Compound & Case & Functional & Remark & Result \\
\hline
non-crystalline GeSe$_{2}$ & reaction Ge-Se + NH3 → Ge-NH2 + H-Se of one molecule with one Ge-Se bond, at one 2.4 Å bond picked as typical, with the attacked Ge bonded to 4 Se, and the leaving Se to 2 Ge at an angle of 101° to the bond, before the molecule comes & r²SCAN+rVV10 & a learned potential made the glass & Bader charge of the attacked Ge 0.99 e; Bader charge of the leaving Se -0.55 e \\
amorphous GeS2 & reaction Ge-S + HCl → Ge-Cl + H-S of one molecule with one Ge-S bond, at one 2.35 Å bond picked for a low transition state, with the attacked Ge bonded to 2 S, and the leaving S to 2 Ge at an angle of 83° to the bond, with the molecule beside it, before it reacts & r²SCAN+rVV10 & a learned potential made the glass & Bader charge of the attacked Ge 0.91 e; Bader charge of the leaving S -0.78 e; Bader charge of the molecule's Cl -0.34 e; Bader charge of the transferred H 0.34 e \\
non-crystalline GeSe & reaction Ge-Se + H2 → Ge-H + H-Se of one molecule with one Ge-Se bond, at one 2.53 Å bond picked for a low transition state, with the attacked Ge bonded to 2 Se and 1 Ge, and the leaving Se to 2 Ge at an angle of 99° to the bond, with the molecule beside it, before it reacts & r²SCAN+rVV10 & a learned potential made the glass & Bader charge of the attacked Ge 0.58 e; Bader charge of the leaving Se -0.61 e; Bader charge of the molecule's attacking H -0.06 e; Bader charge of the transferred H 0.03 e \\
non-crystalline GeO$_{2}$ & reaction Ge-O + HCl → Ge-Cl + H-O of one molecule with one Ge-O bond, at one 1.75 Å bond picked for a low transition state, with the attacked Ge bonded to 4 O, and the leaving O to 2 Ge at an angle of 119° to the bond, at the transition state & r²SCAN+rVV10 & a learned potential made the glass; other bonds change too; the highest of 3 saddles; a higher saddle may lie on the way & Bader charge of the attacked Ge 2.50 e; Bader charge of the leaving O -1.25 e; Bader charge of the molecule's Cl -0.44 e; Bader charge of the transferred H 0.46 e \\